Formula; Symmetry; Functional; Result
CuC₅NH₃I₄; P1̄; r²SCAN+rVV10; "H 1s orbital occupancy per atom 0.6; band center ε_1s − E_VBM of occupied H states -7.17 eV; I 5p orbital occupancy per atom 5.0; band center ε_5p − E_VBM of occupied I states -2.74 eV"
UPd₅Al₂; I4/mmm; r2SCAN; "Al 3p orbital occupancy per atom 2.2; occupied Al 3p band centre relative to EF -4.17 eV"
Tl₄PdP₂S₈; P1̄; r²SCAN+rVV10; "S 3p orbital occupancy per atom 4.5; band center ε_3p − E_VBM of occupied S states -2.65 eV"
CrPtB; Cmcm; r2SCAN; "Cr 3d orbital occupancy per atom 5.0; occupied Cr 3d band centre relative to EF -2.61 eV; Pt 5d orbital occupancy per atom 8.9; occupied Pt 5d band centre relative to EF -3.70 eV; B 2p orbital occupancy per atom 2.6; occupied B 2p band centre relative to EF -5.36 eV"
CdS₂O₃·2H₂O; P2₁/c; r²SCAN+rVV10; "O 2p orbital occupancy per atom 4.9; band center ε_2p − E_VBM of occupied O states -3.83 eV"
RbCo(SeO₄)₂; P1̄; r²SCAN+U; "O 2p orbital occupancy per atom 4.9; band center ε_2p − E_VBM of occupied O states -2.21 eV"
C₁₃H₄BF₁₀NO₂S; P1̄; r²SCAN+rVV10; "F 2p orbital occupancy per atom 5.2; band center ε_2p − E_VBM of occupied F states -5.91 eV"
YInAl; P6̄m2; r2SCAN; "Y 4d orbital occupancy per atom 2.3; occupied Y 4d band centre relative to EF -2.08 eV; In 5s orbital occupancy per atom 1.0; occupied In 5s band centre relative to EF -6.72 eV; In 5p orbital occupancy per atom 2.2; occupied In 5p band centre relative to EF -3.05 eV"
Sc₄AgAu₂Ga; R3̄m; r2SCAN; "Sc 3d orbital occupancy per atom 1.8; occupied Sc 3d band centre relative to EF -2.20 eV; Ag 4d orbital occupancy per atom 9.7; occupied Ag 4d band centre relative to EF -5.44 eV; Au 5d orbital occupancy per atom 9.6; occupied Au 5d band centre relative to EF -5.23 eV"
Sc5SnSe4; I4/m; r2SCAN; "Se 4p orbital occupancy per atom 4.8; occupied Se 4p band centre relative to EF -5.10 eV"
AgPdSnS₄; Imma; r2SCAN; "Sn 5p orbital occupancy per atom 1.9; S 3p orbital occupancy per atom 4.6; occupied S 3p band centre relative to EF -3.89 eV"
Cs₂NiU₃O₁₂; R3̄m; r²SCAN+U; "U 5f orbital occupancy per atom 2.4; band center ε_5f − E_VBM of occupied U states -2.02 eV; O 2p orbital occupancy per atom 4.6; band center ε_2p − E_VBM of occupied O states -2.22 eV"